Computed values

- amorphous Ga-Zn oxide (Ga:Zn = 1:2), O atom (bonded to 1 Ga and 3 Zn; 2.45 Å from the defect) at interstitial H (charge -1; as H on metal; nearest metals Zn at 1.7 Å, Zn at 1.7 Å, Zn at 2.6 Å, Ga at 2.7 Å and Zn at 2.7 Å): r²SCAN (remark: such values missed their lab check; a learned potential made the glass; usually not the lowest form at this charge) quadrupole coupling C_Q of ¹⁷O -4.08 MHz, field-gradient asymmetry η 0.59
- amorphous indium zinc oxide with an atomic In:Zn ratio of 5:1, O atom (bonded to 3 In; 3.14 Å from the defect) at interstitial H (charge -1; as a hydroxyl; nearest metals Zn at 2.4 Å, In at 2.6 Å, In at 2.9 Å, In at 3.0 Å and In at 3.0 Å): HSE06 on r2SCAN geometries (remark: such values missed their lab check; a learned potential made the glass; the structure isn't a minimum in HSE06; it may ionize in a larger cell; metals trap two of the electrons, and in HSE06 such forms are almost never as stable as charge +1; includes a lasting rearrangement of the glass) quadrupole coupling C_Q of ¹⁷O 5.48 MHz
- amorphous gallium zinc oxide with an atomic Ga:Zn ratio of 1:1, O atom (bonded to 2 Ga and 1 Zn; 2.73 Å from the defect) at an O vacancy holding one H (charge -1; as H on metal; the missing O was bonded to 2 Ga and 1 Zn; nearest metals Ga at 1.8 Å, Ga at 1.8 Å, Zn at 2.4 Å, Zn at 3.0 Å and Zn at 3.3 Å): r²SCAN (remark: such values missed their lab check; a learned potential made the glass; metals trap two of the electrons) quadrupole coupling C_Q of ¹⁷O 4.70 MHz, field-gradient asymmetry η 0.59
- amorphous indium zinc oxide with an atomic In:Zn ratio of 1:5, O atom (bonded to 4 Zn; 2.84 Å from the defect) at an O vacancy (charge +2; the missing O was bonded to 1 In and 3 Zn; nearest metals Zn at 2.4 Å, Zn at 2.5 Å, Zn at 2.7 Å, Zn at 3.1 Å and In at 3.1 Å): LAK on r2SCAN geometries (remark: such values missed their lab check; a learned potential made the glass; includes a lasting rearrangement of the glass) quadrupole coupling C_Q of ¹⁷O -2.55 MHz
- In-Ga-Zn oxide (amorphous, 5:1:6 metal atomic ratio), O atom (bonded to 3 In; 2.62 Å from the defect) at interstitial H (charge -1; as H on metal; nearest metals In at 1.8 Å, In at 1.9 Å, In at 2.8 Å, Ga at 3.1 Å and In at 3.5 Å): r²SCAN (remark: such values missed their lab check; a learned potential made the glass; usually not the lowest form at this charge; includes a lasting rearrangement of the glass) quadrupole coupling C_Q of ¹⁷O 3.94 MHz, field-gradient asymmetry η 0.20
- amorphous indium zinc oxide with an atomic In:Zn ratio of 2:1, O atom (bonded to 3 In and 1 Zn; 3.12 Å from the defect) at an O vacancy holding one H (charge -1; as H on metal; the missing O was bonded to 3 In; nearest metals In at 1.7 Å, In at 2.3 Å, In at 2.5 Å, In at 3.0 Å and In at 3.0 Å): HSE06 on r2SCAN geometries (remark: such values missed their lab check; a learned potential made the glass; the structure isn't a minimum in HSE06; it may ionize in a larger cell; metals trap two of the electrons, and in HSE06 such forms are almost never as stable as charge +1) quadrupole coupling C_Q of ¹⁷O -2.83 MHz
- amorphous In-Zn oxide (In:Zn = 1:1), O atom (bonded to 1 In and 3 Zn; 3.32 Å from the defect) at interstitial H (charge +1; as a hydroxyl; nearest metals In at 2.4 Å, Zn at 2.4 Å, In at 2.7 Å, Zn at 2.7 Å and In at 2.7 Å): r²SCAN (remark: such values missed their lab check; a learned potential made the glass) quadrupole coupling C_Q of ¹⁷O 2.11 MHz, field-gradient asymmetry η 0.80
- amorphous In-Ga oxide (In:Ga = 1:5), O atom (bonded to 1 In and 2 Ga; 2.21 Å from the defect) (the lower in coupling of 2 such) at an O vacancy (charge +2; the missing O was bonded to 3 Ga; nearest metals Ga at 1.8 Å, Ga at 1.9 Å, Ga at 3.3 Å, Ga at 3.5 Å and Ga at 3.6 Å): LAK on r2SCAN geometries (remark: such values missed their lab check; a learned potential made the glass; includes a lasting rearrangement of the glass; the sign means little, as η is near 1) quadrupole coupling C_Q of ¹⁷O -2.90 MHz
- amorphous Ga2O3, O atom (bonded to 4 Ga; to 3 Ga without the defect; 3.82 Å from the defect) at an O vacancy (charge +2; the missing O was bonded to 3 Ga; nearest metals Ga at 1.7 Å, Ga at 2.1 Å, Ga at 2.8 Å, Ga at 3.1 Å and Ga at 3.6 Å): HSE06 on r2SCAN geometries (remark: such values missed their lab check; a learned potential made the glass; includes a lasting rearrangement of the glass) quadrupole coupling C_Q of ¹⁷O 3.62 MHz
- In-Ga-Zn oxide (amorphous, 1:2:1 metal atomic ratio), O atom (bonded to 1 In and 2 Ga; 3.97 Å from the defect) at an O vacancy with one H 3.9 Å away (charge -1; as H on metal; the missing O was bonded to 1 In and 2 Ga; the metals nearest to the vacant site are In at 1.4 Å, Ga at 1.7 Å, Zn at 2.2 Å, Ga at 2.8 Å and Zn at 3.6 Å): HSE06 on r2SCAN geometries (remark: such values missed their lab check; a learned potential made the glass; metals trap two of the electrons, and in HSE06 such forms are almost never as stable as charge +1) quadrupole coupling C_Q of ¹⁷O 4.89 MHz
- amorphous indium gallium oxide with an atomic In:Ga ratio of 3:1, O atom (bonded to 3 In; 2.33 Å from the defect) at interstitial H (charge -1; as H on metal; nearest metals Ga at 1.6 Å, In at 2.3 Å, In at 3.0 Å, Ga at 3.4 Å and In at 3.5 Å): HSE06 on r2SCAN geometries (remark: such values missed their lab check; a learned potential made the glass; usually not the lowest form at this charge; includes a lasting rearrangement of the glass) quadrupole coupling C_Q of ¹⁷O 6.53 MHz
- In-Ga-Zn oxide (amorphous, 10:1:1 metal atomic ratio), O atom (bonded to 3 In at 2.10 to 2.14 Å), defect-free quenched configuration #7: HSE06 on r2SCAN geometries (remark: such values missed their lab check; a learned potential made the glass) quadrupole coupling C_Q of ¹⁷O 2.92 MHz
- amorphous indium gallium oxide with an atomic In:Ga ratio of 1:2, O atom (bonded to 1 In and 2 Ga; 3.14 Å from the defect) at interstitial H (charge +1; as a hydroxyl; nearest metals Ga at 2.6 Å, Ga at 2.6 Å, Ga at 2.7 Å, Ga at 3.1 Å and In at 3.3 Å): r²SCAN (remark: such values missed their lab check; a learned potential made the glass; includes a lasting rearrangement of the glass) quadrupole coupling C_Q of ¹⁷O 4.67 MHz, field-gradient asymmetry η 0.28
- In-Ga-Zn oxide (amorphous, 1:4:1 metal atomic ratio), O atom (bonded to 1 In and 2 Ga; 2.83 Å from the defect) (the higher in coupling of 2 such) at interstitial H (charge -1; as H on metal; nearest metals Ga at 1.6 Å, Zn at 2.7 Å, Ga at 3.1 Å, Ga at 3.2 Å and Zn at 3.3 Å): HSE06 on r2SCAN geometries (remark: such values missed their lab check; a learned potential made the glass; usually not the lowest form at this charge) quadrupole coupling C_Q of ¹⁷O 4.92 MHz
- In-Ga-Zn oxide (amorphous, 3:2:1 metal atomic ratio), O atom (bonded to 1 In and 2 Ga; 3.14 Å from the defect) at an O vacancy holding one H (charge -1; as H on metal; the missing O was bonded to 1 In, 1 Ga and 1 Zn; nearest metals Zn at 1.9 Å, Ga at 1.9 Å, In at 2.2 Å, Ga at 3.2 Å and In at 3.7 Å): HSE06 on r2SCAN geometries (remark: such values missed their lab check; a learned potential made the glass; metals trap two of the electrons, and in HSE06 such forms are almost never as stable as charge +1) quadrupole coupling C_Q of ¹⁷O 5.22 MHz
- InGaZnO4 (amorphous), O atom (bonded to 2 Ga and 2 Zn; 2.77 Å from the defect) at an O vacancy holding one H (charge -1; as H on metal; the missing O was bonded to 1 In and 2 Ga; nearest metals Ga at 1.7 Å, Ga at 1.8 Å, In at 2.4 Å, Zn at 2.8 Å and Zn at 3.2 Å): HSE06 on r2SCAN geometries (remark: such values missed their lab check; a learned potential made the glass; metals trap two of the electrons, and in HSE06 such forms are almost never as stable as charge +1) quadrupole coupling C_Q of ¹⁷O -4.22 MHz